Simulation summary

Ge(001)-(2×1) with all other surface sites capped by H, reaction SiH2Cl* + H* → SiH2* + HCl(g) (elimination from an adsorbed fragment; the group's Cl leaves with the other site's H) at neighbouring atoms of two dimers in one row (Ge-SiH2Cl and Ge-H), 2.56 nm² slab cell / HSE06-D3(BJ)//r2SCAN+rVV10 (remark: not checked against measurements; the path ends above the lowest product, and the step's own rise may be far lower; the path's product lies well above the lowest) / ΔE‡_overall, largest rise from any state to a subsequent one, desorption step included: 2.99 eV